1. ilmenite-type MgGeO3 (R-3), (10-11) surface, 4.1 Å film: HSE06+BSE lowest direct exciton binding energy 1.669 eV, lowest optically allowed excitonic transition energy 3.215 eV
2. TiV2Mo (Fm-3m), (110) surface, 4.3 Å film: r2SCAN electron work function 4.30 eV
3. Au<sub>2</sub>BaGaGe (#129): PBEsol calculated VBM–CBM gap 0.00 eV
4. Rb2Cu2ZrS4 (C2/m), (010) surface, 3.8 Å film: PBEsol VBM depth below vacuum 3.95 eV